According to r2SCAN+rVV10, ordered Sn0.25Ge0.5Si0.25 [No. 122] has a volume of 24 Å³/atom. At the r2SCAN meta-GGA level, Nb4Re [No. 87] shows a magnetic moment of 0.0 μB/atom. According to HSE06 hybrid DFT, Mg4ZnSe5 [R3m] has a calculated band gap of 3.0 eV. According to r2SCAN meta-GGA, Sc6GeTe5 [C2/m] has a density of 5.45 g/cm³, an energy above competing phases of 14 meV/atom, a cohesive energy of 4.57 eV/atom and a states at Fermi level of 0.64 per eV per atom.